Simulation summary

Calculations on a Zn atom (bonded to 3 O; to 4 O without the defect; 1.59 Å from the defect) at an O vacancy (charge 0; the missing O was bonded to 2 Ga and 1 Zn; nearest metals Zn at 1.6 Å, Ga at 1.6 Å, Ga at 1.6 Å, Ga at 3.1 Å and Ga at 3.3 Å) in a-InGaZnO (In:Ga:Zn = 1:2:1) with HSE06 on r2SCAN geometries (remark: such values missed their lab check; a learned potential made the glass) yield a quadrupole coupling C_Q of ⁶⁷Zn of -13.3 MHz. With LAK on r2SCAN geometries, we obtain for a Zn atom (bonded to 4 O at 1.91 to 2.13 Å) in a-InGaZnO4 model prepared by cooling at 3 K/ps (non-defective cell, melt-quench realization 8) (remark: such values missed their lab check; a learned potential made the glass) a quadrupole coupling C_Q of ⁶⁷Zn of -27.1 MHz. Calculations on a Zn atom (bonded to 4 O; 3.21 Å from the defect) at interstitial H (charge -1; as H on metal; nearest metals In at 1.7 Å, Ga at 2.5 Å, Ga at 2.6 Å, Zn at 3.2 Å and Ga at 3.3 Å) in a-InGaZnO (In:Ga:Zn = 2:2:1) with r2SCAN (remark: such values missed their lab check; a learned potential made the glass; usually not the lowest form at this charge; includes a lasting rearrangement of the glass) yield a quadrupole coupling C_Q of ⁶⁷Zn of 25.9 MHz and a field-gradient asymmetry η of 0.09. Calculations on a Zn atom (bonded to 5 O at 1.96 to 2.21 Å) in amorphous In-Ga-Zn oxide (In:Ga:Zn = 3:1:2) (defect-free, quenched sample 6) with HSE06 on r2SCAN geometries (remark: such values missed their lab check; a learned potential made the glass) yield a quadrupole coupling C_Q of ⁶⁷Zn of -19.1 MHz. Calculations on a Zn atom (bonded to 4 O; 3.34 Å from the defect) at interstitial H (charge -1; as H on metal; nearest metals Ga at 1.6 Å, Zn at 2.4 Å, Ga at 3.0 Å, Ga at 3.2 Å and Zn at 3.3 Å) in Ga-Zn-O in the amorphous phase (Ga:Zn at. ratio 1:1) with r2SCAN (remark: such values missed their lab check; a learned potential made the glass; usually not the lowest form at this charge) yield a quadrupole coupling C_Q of ⁶⁷Zn of 22.1 MHz and a field-gradient asymmetry η of 0.79. With HSE06 on r2SCAN geometries, we obtain for a Zn atom (bonded to 4 O; 3.15 Å from the defect) at interstitial H (charge +1; as a hydroxyl; nearest metals Zn at 2.5 Å, Zn at 2.5 Å, Zn at 2.5 Å, In at 2.6 Å and Zn at 3.1 Å) in a-InGaZnO (In:Ga:Zn = 1:3:6) (remark: such values missed their lab check; a learned potential made the glass) a quadrupole coupling C_Q of ⁶⁷Zn of -17.4 MHz. Calculations on a Zn atom (bonded to 4 O at 1.99 to 2.09 Å) in In-Zn-O in the amorphous phase (In:Zn at. ratio 1:5) (non-defective cell, melt-quench realization 1) with r2SCAN with semicore states (remark: such values missed their lab check; a learned potential made the glass) yield a quadrupole coupling C_Q of ⁶⁷Zn of 30.6 MHz. With r2SCAN with semicore states, we obtain for a Zn atom (bonded to 5 O at 1.98 to 2.45 Å) in a-InGaZnO (In:Ga:Zn = 5:1:6) (non-defective cell, melt-quench realization 4) (remark: such values missed their lab check; a learned potential made the glass; the sign means little, as η is near 1) a quadrupole coupling C_Q of ⁶⁷Zn of -23.5 MHz.